Simulation summary

## Al2NiAu (P3m1)
PET-OMat-S (machine-learned potential) results
bulk elastic modulus: 120 GPa

## Ti7W6 (R-3m)
SCAN+rVV10 results
DOS near E_F (about ±0.4 eV): 1.092 states/eV per atom

## Sr2AsCl (R-3m)
BEEF-vdW results
hole effective mass (harmonic mean over directions): 0.690 m_e
modulus of rigidity (Hill average): 16.69 GPa
Young's modulus (Voigt–Reuss–Hill average): 41.57 GPa
elastic stiffness constant C11: 58.53 GPa
elastic stiffness constant C12: 17.77 GPa

## BiTi2Nb2Sb (I4mm)
HSE06 hybrid DFT results
bulk elastic modulus: 104 GPa

## Al3OsHf2 (P63/mmc)
DFT (PBEsol) results
elastic stiffness constant C33: 311.4 GPa
elastic stiffness constant C44: 118.2 GPa
Poisson's ratio (Hill): 0.244
polycrystalline longitudinal sound velocity: 5.313 km s⁻¹
transverse sound velocity v_t of the polycrystalline aggregate: 3.092 km s⁻¹
Debye characteristic temperature from elastic data: 401.4 K

## Ni2FeCa4C5 (C2/m), (001) plane strained biaxially by +3%
DFT (PBEsol) results
remark: not the ground state
DOS near E_F (about ±0.4 eV): 0.416 states/eV per atom
spin polarization ratio near the Fermi energy: -50.59 %
largest local magnetic moment (spin contribution): 1.874 μB
⟨σ_∥⟩ (tension positive): 2.840 GPa

## AuAgB2O4 (C2)
DD-PBE0 results
calculated smallest valence-to-conduction band gap at the same k-point: 4.236 eV

## Nb5CN4 (R-3m), 10 GPa
r2SCAN meta-GGA results
average volume per atom: 10.5 Å^3/atom

## C2H8ClN5O (P-1), -3% uniaxial strain along [001]
rVV10 results
remark: doubtful
electron effective mass: 4.08 m_e

## In2AuNi2Cu (Cmmm), [001] axis strained uniaxially by -1.5%
r2SCAN meta-GGA results
DOS near E_F (about ±0.2 eV): 0.565 states/eV per atom
ΔE vs. the undeformed cell: 2.113 meV per atom
uniaxial stress (+ tensile, − compressive): -2.508 GPa

## TaMoRh8 (Cmmm), -1% biaxial strain in the (001) plane
DFT (PBEsol) results
average volume per atom: 13.9 Å^3/atom

## Ti4CdSiC2 (P-6m2)
MS-PBEl results
remark: doubtful: it includes the strain energy of another functional's geometry
ΔE_f: -0.71 eV per atom

## Al2Ni3RhHf2 (P3m1)
DFT (PBEsol) results
average volume per atom: 14.5 Å^3/atom

## Bi2MnO6 (P-31m)
HSE06 hybrid DFT results
remark: not the ground state
total magnetic moment per atom: 0.35 Bohr magnetons per atom

## C7H6N4O (P-1)
rVV10 results
remark: without LO-TO splitting
ω_max(Γ): 3070 1/cm

## CoCu3Al4 (P4/mmm)
revTPSS results
total magnetic moment per atom: 0.07 Bohr magnetons per atom